gaseous WI3, name: tungsten triiodide by PBE0-D3(BJ)//ωB97X-D3(BJ) (remark: not checked against measurements; probably a little low, as the bonds to iodine come out too short) → vertical first electron affinity 1.96 eV, vertical detachment energy of the anion 2.65 eV
gaseous Ru(CO), name: carbonylruthenium by ωB97M-V//ωB97X-D3(BJ) (remark: not checked against measurements; unsure, as CCSD(T) disagrees; spin-contaminated) → vertical first electron affinity 0.86 eV
gaseous CF3NO, name: trifluoronitrosomethane by r2SCAN-D4//ωB97X-D3(BJ) (remark: not checked against measurements) → vertical first electron affinity 0.97 eV, vertical detachment energy of the anion 2.73 eV
gaseous CuI2, name: copper diiodide by CCSD(T)//ωB97X-D3(BJ) (remark: not checked against measurements; probably a little low, as the bonds to iodine come out too short) → vertical first electron affinity 4.25 eV, vertical detachment energy of the anion 4.38 eV
gaseous CaI2, name: calcium diiodide by B2GP-PLYP-D3(BJ)//ωB97X-D3(BJ) (remark: not checked against measurements; probably a little low, as the bonds to iodine come out too short) → vertical first electron affinity 0.99 eV, vertical detachment energy of the anion 1.46 eV
gaseous WF2(OH), name: difluoro(hydroxo)tungsten by B2GP-PLYP-D3(BJ)//ωB97X-D3(BJ) (remark: not checked against measurements; a ground state's spin is unsure; spin-contaminated) → vertical first electron affinity 1.02 eV
gaseous RuI2(CO)4, name: tetracarbonyldiiodoruthenium by r2SCAN-D4//ωB97X-D3(BJ) (remark: not checked against measurements; probably a little low, as the bonds to iodine come out too short) → vertical first electron affinity 1.16 eV, vertical detachment energy (VDE) of the anion as a loosely bound fragment complex 3.09 eV
gaseous SnF4(CO), name: carbonyltetrafluorotin by ωB97M-V//ωB97X-D3(BJ) (remark: not checked against measurements) → vertical first electron affinity 0.95 eV, AEA (anion consists of loosely bound fragments) 2.35 eV, vertical detachment energy (VDE) of the anion as a loosely bound fragment complex 4.10 eV
gaseous BClBr2, name: dibromochloroborane by B2GP-PLYP-D3(BJ)//ωB97X-D3(BJ) (remark: not checked against measurements) → vertical first electron affinity 0.08 eV, adiabatic electron affinity 0.73 eV, vertical detachment energy of the anion 1.84 eV
gaseous MgO, name: magnesium monoxide by B2GP-PLYP-D3(BJ)//ωB97X-D3(BJ) (remark: not checked against measurements; not a one-electron transition, so may not be a spectrum's first strong band) → vertical first electron affinity 1.34 eV
gaseous AlBr3, name: aluminium tribromide by B2GP-PLYP-D3(BJ)//ωB97X-D3(BJ) (remark: not checked against measurements) → vertical first electron affinity 0.27 eV, adiabatic electron affinity 1.50 eV, vertical detachment energy of the anion 2.66 eV
gaseous CoI(CO)2, name: dicarbonyliodocobalt by r2SCAN-D4//ωB97X-D3(BJ) (remark: not checked against measurements; probably a little low, as the bonds to iodine come out too short) → vertical first electron affinity 1.73 eV, vertical detachment energy of the anion 2.34 eV
gaseous BH(AsH3), name: (arsine)hydridoboron by B2GP-PLYP-D3(BJ)//ωB97X-D3(BJ) (remark: not checked against measurements; a ground state's spin is unsure; a species has a lower, rearranged form; spin-contaminated; an electronic state is unsure; the neutral has a lower form) → vertical first electron affinity -0.07 eV
gaseous W(PH3), name: (phosphine)tungsten by B2GP-PLYP-D3(BJ)//ωB97X-D3(BJ) (remark: not checked against measurements; a ground state's spin is unsure; the neutral has a lower form) → vertical first electron affinity 0.25 eV, AEA (anion rearranges) 2.09 eV
gaseous Ir(NO), name: nitrosyliridium by r2SCAN-D4//ωB97X-D3(BJ) (remark: not checked against measurements) → vertical first electron affinity 1.44 eV, adiabatic electron affinity 1.61 eV, vertical detachment energy of the anion 1.87 eV
gaseous FeI2, name: iron diiodide by CCSD(T)//ωB97X-D3(BJ) (remark: not checked against measurements; probably a little low, as the bonds to iodine come out too short) → vertical first electron affinity 2.26 eV, vertical detachment energy of the anion 2.28 eV
gaseous Mn(MeCp), name: (methylcyclopentadienyl)manganese by ωB97M-V//ωB97X-D3(BJ) (remark: not checked against measurements) → vertical first electron affinity 0.61 eV, adiabatic electron affinity 0.76 eV, vertical detachment energy of the anion 1.39 eV
gaseous MoCl4(OEt), name: tetrachloro(ethoxo)molybdenum by ωB97M-V//ωB97X-D3(BJ) (remark: not checked against measurements) → vertical first electron affinity 3.21 eV, adiabatic electron affinity 3.77 eV, vertical detachment energy of the anion 4.10 eV
gaseous NiS, name: nickel monosulfide by r2SCAN-D4//ωB97X-D3(BJ) (remark: not checked against measurements; the double hybrid and the other functionals disagree; an electronic state is unsure; not a one-electron transition, so may not be a spectrum's first strong band) → vertical first electron affinity 1.62 eV
gaseous Ni(OH)(Me-amd), name: (N,N'-dimethylacetamidinato)(hydroxo)nickel by PBE0-D3(BJ)//ωB97X-D3(BJ) (remark: not checked against measurements; the double hybrid and the other functionals disagree) → vertical first electron affinity 0.41 eV, adiabatic electron affinity 0.78 eV, vertical detachment energy of the anion 1.12 eV
gaseous Ni(EtCp), name: (ethylcyclopentadienyl)nickel by ωB97M-V//ωB97X-D3(BJ) (remark: not checked against measurements) → vertical first electron affinity 0.51 eV
gaseous TiI4, name: titanium tetraiodide by PBE0-D3(BJ)//ωB97X-D3(BJ) (remark: not checked against measurements; probably a little low, as the bonds to iodine come out too short) → vertical first electron affinity 2.64 eV, vertical detachment energy of the anion 3.22 eV
gaseous SnBrI, name: bromoiodotin by CCSD(T)//ωB97X-D3(BJ) (remark: not checked against measurements; probably a little low, as the bonds to iodine come out too short) → vertical first electron affinity 1.56 eV, vertical detachment energy of the anion 1.87 eV
gaseous RhO, name: rhodium monoxide by ωB97M-V//ωB97X-D3(BJ) (remark: not checked against measurements; unsure, as CCSD(T) disagrees) → vertical first electron affinity 1.20 eV, vertical detachment energy of the anion 1.20 eV